{"formula": "murashkoite (iron(III) phosphide)", "xc": "rev-vdW-DF2", "formation energy per atom [eV atom⁻¹]": -0.67, "expt.": "formation enthalpy -30 kcal/mol, or -0.65 eV/atom (298 K)"}
{"formula": "GaAl3PSb2As", "sg": "Pm", "xc": "LDA", "remark": "doubtful: it includes the strain energy of another functional's geometry", "formation energy per atom [eV atom⁻¹]": -0.27}
{"formula": "Rb4Pd3Ni3S8", "sg": "C2", "xc": "PBEsol", "remark": "doubtful: it includes the strain energy of another functional's geometry", "formation energy per atom [eV atom⁻¹]": -0.86}
{"formula": "Sn2C3", "sg": "R3m", "xc": "PBEsol", "formation energy per atom [eV atom⁻¹]": 1.29}